According to r2SCAN+rVV10, C₁₀H₅Ag₂N₃O₄ (space group Cc) has a ΔE(VB1–VB2) of 0.18 eV.
According to r2SCAN+rVV10, Br₄CuLa (space group C2/c) has a ΔE(VB1–VB2) of 0.11 eV.
According to r2SCAN, elpasolite Cs2KAlF6 (space group Fm-3m) has a ΔE(VB1–VB2) of 0.00 eV.
At the r2SCAN level, CdF₄Ra (space group Cmc2₁) shows a ΔE(VB1–VB2) of 0.00 eV.
At the r2SCAN+rVV10 level, Ba₄SSe₂Te (space group Imma) shows a ΔE(VB1–VB2) of 0.00 eV.
According to r2SCAN, Be₂F₇H₄Li₂N (space group Pnma) has a ΔE(VB1–VB2) of 0.00 eV.
According to r2SCAN+rVV10, demicheleite-(I) (BiIS) has a ΔE(VB1–VB2) of 0.00 eV.
According to r2SCAN, Cs₃F₃H₁₂N₄ (space group I4̄3d) has a ΔE(VB1–VB2) of 0.00 eV.